Simulation summary

Crystal; Space group; Functional; Remark; Result
YScMg4Zn2; P-4m2, No. 115; r2SCAN meta-GGA; -; "closest Mg–Mg contact distance 2.94 Å; distance between the nearest magnesium and zinc atoms 2.94 Å; distance between the nearest scandium and magnesium atoms 2.94 Å; distance between the nearest scandium and zinc atoms 2.94 Å; distance between the nearest yttrium and magnesium atoms 3.05 Å"
Ba2AgAu2; Immm; r2SCAN meta-GGA; -; average volume per atom 29.9 A^3/atom
C31H41ClCuN5O; P1, No. 1; r2SCAN+rVV10; -; me* at 2° from a 11 m₀
Mg5ZnGa2; P63/mmc; r2SCAN meta-GGA; -; "real part of the dielectric constant at a wavelength of 633 nm -8.1; absorptive part ε2 of the complex permittivity for 633 nm light 60"
SrRh2Ga3; Cmcm, No. 63; r2SCAN meta-GGA; metallic, and in good metals electrons carry most of the heat; "bulk/shear modulus ratio 2.26; longitudinal wave velocity 4.66 km s⁻¹; vt 2.46 km s⁻¹; average sound velocity 2.75 km s⁻¹; Debye temperature θD 309 K; glass limit of κ_lat 0.76 W m-1 K-1"
Hf2N2Se; P-3m1, No. 164; r2SCAN meta-GGA; -; "stiffness coefficient c11 291 GPa; stiffness coefficient c12 139 GPa; stiffness coefficient c13 94.0 GPa; stiffness coefficient c33 281 GPa; stiffness coefficient c44 98.6 GPa; stiffness coefficient c14 18.2 GPa"
CaLa3Bi2; P-4m2, No. 115; r2SCAN+rVV10; -; "Bader partial charge averaged over Ca sites 1.12 e; Bader partial charge averaged over La sites 0.86 e; Bader partial charge averaged over Bi sites -1.86 e"
Mg5Zn4; C2/m, No. 12; r2SCAN meta-GGA; -; "400–700 nm absorption cross section per volume of a sphere in water in the small-particle limit 7.3 μm²/μm³; 700–1350 nm absorption cross section per volume of a sphere in water in the small-particle limit 2.4 μm²/μm³"